First-principles data

ordered Ge0.625Si0.375 (space group P3m1, No. 156), biaxially strained by -1.2% in the (0001) plane by r2SCAN => strain along the (0001) plane normal 0.385 %
ordered Mg0.4Zn0.6S0.8Se0.2 (space group R3m, No. 160), biaxially strained by +1.5% in the (0001) plane by PBEsol => strain along the (0001) plane normal -1.160 %
V3Sb2 (space group R-3m, No. 166), biaxially strained by -2% in the (0001) plane by r2SCAN => strain along the (0001) plane normal 1.048 %
delafossite CuRhO2 (space group R-3m), +3% biaxial strain in the (0001) plane by PBEsol => strain along the (0001) plane normal -2.360 %
ordered In0.75Ga0.25Te0.5Se0.5 (space group P3m1, No. 156), biaxially strained by -1.2% in the (0001) plane by PBE+D3(BJ) => strain along the (0001) plane normal 0.817 %
NiAs-type manganese monoselenide, biaxially strained by +2% in the (0001) plane by PBE => strain along the (0001) plane normal -1.408 %
AlYN2 (space group P3m1, No. 156), biaxially strained by -2.4% in the (0001) plane by PBEsol => strain along the (0001) plane normal 2.541 %
Ni2AsBi (space group P-6m2, No. 187), biaxially strained by -1.5% in the (0001) plane by PBEsol => strain along the (0001) plane normal 2.365 %
Nb3ZrC4 (space group R-3m, No. 166), biaxially strained by +2% in the (0001) plane by PBEsol => strain along the (0001) plane normal -1.377 %
Hf5C4N (space group R-3m, No. 166), biaxially strained by +3.6% in the (0001) plane by r2SCAN => strain along the (0001) plane normal -1.690 %
Al2Ga4N3P3 (space group P3m1, No. 156), biaxially strained by +2% in the (0001) plane by PBEsol => strain along the (0001) plane normal -1.042 %
ordered Zr0.5Ti0.5N (space group R-3m, No. 166), biaxially strained by +0.8% in the (0001) plane by PBE => strain along the (0001) plane normal -0.628 %
AlB5N6 (space group R32, No. 155), biaxially strained by +2% in the (0001) plane by PBE+D3(BJ) => strain along the (0001) plane normal -0.055 %
ordered W0.5Mo0.5Se1.75Te0.25 (space group P3m1, No. 156), biaxially strained by +2% in the (0001) plane by PBE+D3(BJ) => strain along the (0001) plane normal -0.784 %
AlV4C3 MAX phase (space group P63/mmc, No. 194), biaxially strained by +1.5% in the (0001) plane by PBE => strain along the (0001) plane normal -0.904 %
corundum divanadium trioxide (space group R-3c, No. 167), biaxially strained by -0.75% in the (0001) plane by PBEsol => strain along the (0001) plane normal 0.710 %
LaSb5O12 (space group R-3m, No. 166), biaxially strained by -2.4% in the (0001) plane by PBEsol => strain along the (0001) plane normal 1.748 %
Mo2WTa2C5 (space group P3m1, No. 156), biaxially strained by +3% in the (0001) plane by PBEsol => strain along the (0001) plane normal -1.077 %
4H-carborundum, biaxially strained by +0.8% in the (0001) plane by PBE => strain along the (0001) plane normal -0.148 %
ordered GaP0.2As0.8 (space group R3m, No. 160), biaxially strained by +1.5% in the (0001) plane by PBEsol => strain along the (0001) plane normal -0.665 %
Fe5CuSe6 (space group R-3), +1.5% biaxial strain in the (0001) plane by PBE => strain along the (0001) plane normal -0.713 %
rhombohedral dibismuth triselenide (space group R-3m, No. 166), biaxially strained by +3% in the (0001) plane by PBE+D3(BJ) => strain along the (0001) plane normal -3.373 %
alpha-disodium disulfide (space group P-62m, No. 189), biaxially strained by +1% in the (0001) plane by PBE => strain along the (0001) plane normal -0.327 %
CrMoS4 (space group P-6m2, No. 187), biaxially strained by +2.4% in the (0001) plane by PBE+D3(BJ) => strain along the (0001) plane normal -0.911 %
W3TaTi2 (space group P3m1, No. 156), biaxially strained by +1.6% in the (0001) plane by r2SCAN => strain along the (0001) plane normal -1.556 %
ReMo2WS8 (space group P3m1, No. 156), biaxially strained by +1.5% in the (0001) plane by PBE+D3(BJ) => strain along the (0001) plane normal -0.652 %
ordered Nb0.5Ta0.5SSe (space group P3m1, No. 156), biaxially strained by +3% in the (0001) plane by PBE+D3(BJ) => strain along the (0001) plane normal -1.693 %
ordered Sn2.5Ge0.5C2 (space group R3m, No. 160), biaxially strained by -1.5% in the (0001) plane by rev-vdW-DF2 => strain along the (0001) plane normal 1.276 %
SnZrSSe3 (space group P3m1, No. 156), biaxially strained by +2.4% in the (0001) plane by r2SCAN+D3(BJ) => strain along the (0001) plane normal -1.483 %
Ni2PtCo2 (space group R-3m, No. 166), biaxially strained by +1.6% in the (0001) plane by PBEsol => strain along the (0001) plane normal -0.977 %
Sr2NCl (space group R-3m), -1% biaxial strain in the (0001) plane by PBEsol => strain along the (0001) plane normal 0.643 %
GeSi3 (space group R3m), +1.5% biaxial strain in the (0001) plane by PBE => strain along the (0001) plane normal -0.566 %